Computed values

Calculations on Ca2 Cl5 Cs1 (Immm) with HSE06 yield a theoretical min. direct gap of 6.24 eV and a theoretical fundamental gap including spin–orbit effects of 6.12 eV. Calculations on Fe3NiPt2 (C2/m) with r2SCAN yield an E$_{form}$ of -0.20 eV per atom. With r2SCAN, we obtain for antiperovskite Ni$_3$CuN a density of states at the Fermi energy of 0.65 per eV per atom. Calculations on Bi2 Cu1 Hf6 (P$\bar{6}$2m) with r2SCAN yield a volume-normalised absorption cross-section of a small spherical particle in water over 400–700 nm of 14 μm²/μm³ and a volume-normalised absorption cross-section of a small spherical particle in water over 700–1350 nm of 4.8 μm²/μm³. With r2SCAN, we obtain for Sr3IrAu (C2/m) a theoretical fundamental gap including spin–orbit effects of 0.00 eV. Calculations on Pd4 Sc3 Zn1 (R$\bar{3}$m) with r2SCAN yield an Im ε$_{inter}$ at ħω = 3 eV of 6.0 and an Im ε$_{inter}$ at ħω = 5 eV of 13. Calculations on V12CuGe3 (Pmmm) with r2SCAN yield a resistivity × MFP, worst axis of 22.3 ×10⁻¹⁶ Ω m². Calculations on Ba5Sb3O (I4/mcm) with r²SCAN+rVV10 yield an O 2p orbital occupancy per atom of 5.3 and a band center ε_2p − E$_{VBM}$ of occupied O states of -3.09 eV. With HSE06, we obtain for Mn1 S1 Te1 (P2/m) a theoretical band gap of 0.00 eV. With r2SCAN, we obtain for Al3 Ca2 Cr1 (P6$_3$/mmc) an average Bader volume per Ca atom of 14.7 Å³, an average Bader volume per Cr atom of 22.2 Å³ and an average Bader volume per Al atom of 25.6 Å³. With r²SCAN+U, we obtain for K3BaCe2O6 (C2/m) a Ce magnetic moment of 0.49 μB. Calculations on C$_{10}$H$_{12}$N$_2$O$_8$S$_2$ (P$\bar{1}$) with r²SCAN with spin–orbit coupling yield a r2SCAN E$_g$ w/ SOC of 3.83 eV. With r2SCAN, we obtain for FeRuSb4 (P2/m) a resistivity × MFP, worst axis of 89.1 ×10⁻¹⁶ Ω m². With r2SCAN, we obtain for Cs3 Ir1 Li1 O4 (C2/c) an average spin moment per Ir atom including induced moments of 3 μB. Calculations on Rb2ThCl8 (C2/m) with r²SCAN with spin–orbit coupling yield a SOC-induced valence-band spin splitting of 0.00 meV, a valence-band spin-splitting strength α$_v$ of 0.00 eV Å, a conduction-band spin splitting Δ$_c$ of 0.00 meV and a k-linear conduction-band spin-splitting coefficient of 0.00 eV Å. With r²SCAN+rVV10, we obtain for tin monoselenide (Cmcm) a density of states effective mass of holes of 1.1 m_e, a valence-band effective DOS at 300 K of 3e+19 cm^-3 and a splitting of the top two valence bands of 1.14 eV.